neutral Li atom interacting with a neutral Tc atom in vacuum, lowest electronic state found, relative to the separate atoms / scalar-relativistic CCSD(T) (remark: not checked against measurements) / V(r = 1.4 Å) 4.639 eV / V(r = 1.5 Å) 3.263 eV / V(r = 1.6 Å) 2.238 eV / V(r = 1.8 Å) 0.803 eV / V(r = 2 Å) -0.102 eV
Mo2N(001) slab (β phase, Mo/N termination) with Mo(NH2) adsorbed / rev-vdW-DF2 / shortest adsorbate-surface Mo-Mo bond length 2.30 Å / shortest adsorbate-to-substrate Mo–N bond distance 2.61 Å / shortest adsorbate-to-substrate N–Mo bond distance 2.19 Å / intramolecular Mo–N bond length of the adsorbed species 2.11 Å / maximum N–H bond distance in the adsorbate 1.03 Å
Ti in place of one Si atom in the top plane of the Ru/Si-terminated CsCl-type RuSi(110) surface / r2SCAN+rVV10 on rescaled rev-vdW-DF2 geometries (remark: the same calculation in rev-vdW-DF2 missed its lab check on pure metals) / ΔE_sub (Ti from Ti(s), Si to Si(s)) -0.49 eV / E_segr from a like site at 4.2 Å depth to this site (negative if exothermic) 0.60 eV
gas-phase reaction Ni(acac)2 → Ni(acac)(CH3) + CH3C(O)CHCO, acac: acetylacetonate / ωB97M(2)//PBE0-D3(BJ) (remark: the same calculation in ωB97M-V missed its lab check on main-group barriers; the saddle lies below the separated products; a ground state's spin is unsure; a bond opens before this saddle, over an unknown barrier; the products need a change of spin) / enthalpy barrier at 298 K for one step 172.6 kJ mol⁻¹
the reaction Al(CH3CH(CH2)CH3)2(Cp)* → Al(CH3CH(CH2)CH3)(Cp)* + CH3CH(CH2)CH3* on Al/Rh-terminated RhAl(110) / harmonic transition-state theory on optB88-vdW//rev-vdW-DF2 (remark: the same calculation in rev-vdW-DF2 missed its lab check on barriers) / lg(k_fwd/s⁻¹) at 200 °C 6.0 / lg(k_fwd/s⁻¹) at 300 °C 7.0 / lg(k_fwd/s⁻¹) at 400 °C 7.8 / base-10 logarithm of the per-site reverse rate constant in s⁻¹ at 300 °C and unit coverages 6.0 / log10 of the reactive sticking probability at 300 °C 0.0
the gas-phase dissociative electron attachment e⁻ + Zr(NH2)2(NMe2)2 → Zr(NH2)2(NMe2)⁻ + NMe2 / PBE0-D3(BJ)//ωB97X-D3(BJ) (remark: not checked against measurements) / thermodynamic threshold energy at 0 K 3.53 eV
underdense amorphous InGaZnO4 of density 5.24 g/cm³, Zn atom (neighbours O at 1.92, 2.01 and 2.10 Å; H at 1.74 Å; nearest metal Zn at 2.91 Å; 1.74 Å from the defect) at an O vacancy holding one H (charge 0; as H on metal; the missing O was bonded to 2 In and 2 Zn; nearest metals In at 1.8 Å, In at 2.2 Å, Zn at 2.3 Å, Zn at 2.5 Å and Ga at 4.0 Å) / HSE06 on r2SCAN geometries (remark: a learned potential made the glass; this form is never the stable one in HSE06) / s-projected atomic spin population (PAW sphere) 0.009 electrons / n_p↑ − n_p↓ within the atomic PAW sphere 0.013 electrons / n_d↑ − n_d↓ in the atom's PAW sphere 0.005 electrons
reconstruction of the clean β-phase Ga2O3 (010) face, decorated with 20.4 hydrogen adatoms per nm², 1.37 nm² cell / r2SCAN+rVV10 (remark: a rebuilt layer, which a real surface needn't reach) / mean Bader charge of added H bonded to 1 O 0.61 e / average H–O bond length of added H bonded to 1 O 0.979 Å
hydroxyl-covered (0001) face of alpha-Al2O3 with 15.3 bridged OH groups/nm², band of the Al-O stretch of OH bonded to two Al (mixed with the bend of OH bonded to two Al; motion of the slab's own bonds; the higher in wavenumber of 2 such; one mode per cell) at the reacting site after the step O-H* + MoOCl4 → O-MoOCl3* + HCl, 1.4 nm² cell / r2SCAN+rVV10 (remark: such values missed their lab check in r2SCAN+rVV10; the product may have lower forms; less sure, as it couples to atoms that were held) / harm. freq. 723 cm⁻¹
a Ga dangling bond (backed by three N) near the interface of Si3N4 on the polar faces of Al0.25Ga0.75N, 0.6 Å into the Al0.25Ga0.75N from interface 1, the metal face, (0001), of Al0.25Ga0.75N against Si3N4, total charge 0, reaction: Ga• + H2 → Ga-H + H / r2SCAN+rVV10 (remark: one path at one site in one model; the released atom ends up bonded, not free; an end point may not be fully relaxed; more than one step, with one saddle converged; not checked against measurements) / transition-state energy relative to the isolated neutral dangling bond and gas-phase H2 0.88 eV
bare Mo(110), Mo(CO)6 adsorbed on a full inhibitor layer of aniline (bound by aniline → C6H6N* + ½ H2; 2.6 per nm²), 1.54 nm² cell, gas at 10 Pa / transition-state theory on r2SCAN+rVV10 (remark: not checked against measurements; with estimated vibrations) / log10 of the equilibrium site occupancy (fraction of sites) by the intact molecule at 250 °C, neglecting reactions -8.3
a-SiCN:H with 39 at.% H (modeled as Si36N22C28H54), reaction Si-N + NH3 → Si-NH2 + H-N of one molecule with one Si-N bond, at one 1.72 Å bond picked as typical, with the attacked Si bonded to 3 N and 1 C, and the leaving N to 1 H and 2 Si at angles of 118° and 128° to the bond, with the molecule beside it, before it reacts / r2SCAN+rVV10 (remark: the glass is a bond-switching model) / Bader atomic charge Q of the attacked silicon centre 3.05 e / Bader effective charge of the departing N atom -1.97 e / net Bader charge on the reacting molecule's N -1.18 e / QTAIM charge of the transferred H atom 0.40 e